* PbPS3, two-dimensional crystal, lattice fixed to that of SnPS3: HSE06@PBE ionization potential 6.6 eV
* Zr2S3Se, two-dimensional crystal, -0.8% in-plane biaxial strain: LDA+SOC ionization potential 6.8 eV
* Bi2Sb2SeTe5, two-dimensional crystal, uniaxial strain of +0.75% parallel to the shortest primitive vector: DFT (PBEsol) ionization potential 5.2 eV
* SnS, sheet: DFT-LDA ionization potential 4.7 eV
* CdZnCl4 (cadmium zinc chloride), two-dimensional crystal: HSE06@PBE ionization potential 9.0 eV
* W2SSe3, two-dimensional crystal: DFT (PBEsol) (remark: doubtful) ionization potential 5.1 eV
* WSeTe, two-dimensional crystal, -2% in-plane biaxial strain: r²SCAN+D3(BJ) (remark: doubtful) ionization potential 5.4 eV
* TiPtS3Se, sheet, on the lattice of SnPtS3Se: r2SCAN meta-GGA (remark: doubtful) ionization potential 6.5 eV